r2SCAN+rVV10 predicts that CsSiN2H (Pca2_1, orthorhombic) has an E_f of -0.81 eV/atom.
r²SCAN predicts that the CsIr2Sn2 (0 0 1) surface (I4/mmm, tetragonal) (another cut) has a surface energy per unit area of 0.59 J/m².